V$_{5}$Pb (Cmmm) by HISS+SOC => mean density of states in a window of roughly ±0.2 eV centred on E$_{F}$ 0.432 states/eV per atom
V$_{3}$Cr$_{3}$Sb$_{2}$ (R32), at 5 gigapascals by MS-PBEl => mean density of states in a window of roughly ±0.2 eV centred on E$_{F}$ 0.756 states/eV per atom
SrWF$_{6}$ (Fm-3m) by MS-B86bl => mean density of states in a window of roughly ±0.2 eV centred on E$_{F}$ 1.984 states/eV per atom
RuTi3Al4 (P4/mmm) by TM => mean density of states in a window of roughly ±0.2 eV centred on E$_{F}$ 0.880 states/eV per atom
LaOSe2Te (P4/nmm, #129) by HSE06 => mean density of states in a window of roughly ±0.2 eV centred on E$_{F}$ 0.125 states/eV per atom
Ag$_{2}$AuIn (P4/mmm) by PBEsol => mean density of states in a window of roughly ±0.2 eV centred on E$_{F}$ 0.280 states/eV per atom, ⟨v$_{F}$⟩ 12.57 10⁵ m/s, VRH shear modulus G 26.38 GPa, Young's modulus E in the Hill approximation 73.59 GPa, stiffness matrix element C11 137.4 GPa, stiffness matrix element C12 117.8 GPa
chi-WCo$_{3}$, ε$_{biax}$ = -2.4% in the (0001) plane by r²SCAN => mean density of states in a window of roughly ±0.2 eV centred on E$_{F}$ 0.566 states/eV per atom, spin polarization ratio near the Fermi energy 11.50 %, maximum local spin moment 0.755 μB
Hf$_{2}$Si (I4/mcm), under uniaxial strain of +1.5% in the [100] direction by r²SCAN => mean density of states in a window of roughly ±0.2 eV centred on E$_{F}$ 0.362 states/eV per atom, total energy per atom referenced to zero strain 2.972 meV per atom, uniaxial normal stress (compression negative) 3.460 GPa
Ag$_{4}$In (R-3m) by LDA => mean density of states in a window of roughly ±0.2 eV centred on E$_{F}$ 0.271 states/eV per atom
ordered Hf$_{0.5}$Ti$_{0.5}$F$_{3}$ (Fm-3m) by LDA => mean density of states in a window of roughly ±0.2 eV centred on E$_{F}$ 0.703 states/eV per atom, spin polarization ratio near the Fermi energy 99.98 %, maximum local spin moment 1.375 μB
ScPtNS (P4/mmm) by mBEEF => mean density of states in a window of roughly ±0.2 eV centred on E$_{F}$ 0.220 states/eV per atom, ⟨v$_{F}$⟩ 10.72 10⁵ m/s
WTlCl$_{6}$ (F-43m) by PBEsol => mean density of states in a window of roughly ±0.2 eV centred on E$_{F}$ 0.975 states/eV per atom, VRH shear modulus G 4.70 GPa, Young's modulus E in the Hill approximation 12.57 GPa, stiffness matrix element C11 16.35 GPa, stiffness matrix element C12 11.17 GPa, stiffness matrix element C44 7.00 GPa
Hf$_{2}$Sn (I4/mmm), ε$_{biax}$ = -1.5% in the (001) plane by r²SCAN (remark: doubtful: the average over energy may be far from the value at the Fermi level itself, and can even change the other way) => mean density of states in a window of roughly ±0.2 eV centred on E$_{F}$ 0.467 states/eV per atom
TiCu$_{2}$Pt (P4/mmm), at the lattice parameters of TiRu$_{2}$Pt by r²SCAN => mean density of states in a window of roughly ±0.2 eV centred on E$_{F}$ 0.844 states/eV per atom, ⟨v$_{F}$⟩ 3.345 10⁵ m/s, spin polarization ratio near the Fermi energy 26.48 %, maximum local spin moment 0.676 μB
MgIn$_{2}$P$_{2}$ (P6$_{3}$/mmc) by PBEsol => mean density of states in a window of roughly ±0.2 eV centred on E$_{F}$ 0.064 states/eV per atom, VRH shear modulus G 32.99 GPa, Young's modulus E in the Hill approximation 84.05 GPa, stiffness matrix element C11 111.5 GPa, stiffness matrix element C12 37.78 GPa, stiffness matrix element C13 32.84 GPa
Pd$_{4}$Cu$_{3}$Sn$_{2}$ (C2/m) by LDA => mean density of states in a window of roughly ±0.2 eV centred on E$_{F}$ 0.280 states/eV per atom
ordered CdSe$_{0.6}$Te$_{0.4}$ (C2/m), at 1.5 gigapascals by vdW-DF-C09 => mean density of states in a window of roughly ±0.2 eV centred on E$_{F}$ 0.265 states/eV per atom
NbW$_{2}$Mo$_{4}$ (I4mm) by LDA+SOC => mean density of states in a window of roughly ±0.2 eV centred on E$_{F}$ 0.478 states/eV per atom
ordered Ir$_{2}$Mg$_{0.5}$Zn$_{0.5}$Hf (I4/mmm), at the lattice parameters of Ir$_{4}$MgZnAl$_{2}$ by r²SCAN => mean density of states in a window of roughly ±0.2 eV centred on E$_{F}$ 0.153 states/eV per atom
YRu (Pm-3m), under uniaxial strain of -2.25% in the [111] direction by r²SCAN => mean density of states in a window of roughly ±0.2 eV centred on E$_{F}$ 0.659 states/eV per atom, ⟨v$_{F}$⟩ 6.905 10⁵ m/s, total energy per atom referenced to zero strain 2.825 meV per atom, uniaxial normal stress (compression negative) -2.304 GPa
WC-type NbN, at 1.5 gigapascals by rSCAN => mean density of states in a window of roughly ±0.2 eV centred on E$_{F}$ 0.093 states/eV per atom
AlB2-type PuB$_{2}$ (P6/mmm), under uniaxial strain of +2% in the [0001] direction by LDA (remark: not the ground state) => mean density of states in a window of roughly ±0.2 eV centred on E$_{F}$ 1.823 states/eV per atom, ⟨v$_{F}$⟩ 1.464 10⁵ m/s, spin polarization ratio near the Fermi energy 67.02 %, maximum local spin moment 3.539 μB, total energy per atom referenced to zero strain 4.688 meV per atom, uniaxial normal stress (compression negative) 6.986 GPa
ordered SrAgP$_{0.5}$Sb$_{0.5}$ (P-6m2), ε$_{biax}$ = +4.5% in the (10-10) plane by r²SCAN => mean density of states in a window of roughly ±0.2 eV centred on E$_{F}$ 0.034 states/eV per atom, total energy per atom referenced to zero strain 28.00 meV per atom, average in-plane normal stress (+ tensile, − compressive) 3.594 GPa
MoCo$_{2}$NiSi$_{5}$ (Cm), under uniaxial strain of +1% in the [001] direction by r²SCAN => mean density of states in a window of roughly ±0.2 eV centred on E$_{F}$ 0.113 states/eV per atom, total energy per atom referenced to zero strain 1.023 meV per atom, uniaxial normal stress (compression negative) 2.425 GPa